formula; case; method; remark; thermodynamically stable charge state across the entire band gap of Si [e]
B_Si near the Si4O5N2/Si(001) interface; 1.5 Å into the amorphous Si4O5N2 from interface 2, at a site bonded to 1 N + 3 O; TASK; "one site in one model; shallow levels aren't counted"; -1
regular Si atom (as a self-trapping site) near the interface of La-doped HfO2/SiO2 on Si(001); 1.6 Å into the amorphous SiO2 from interface 2, the first interface of SiO2 with HfO2, at a site bonded to 4 O; r2SCAN; "one site in one model; shallow levels aren't counted"; 0.00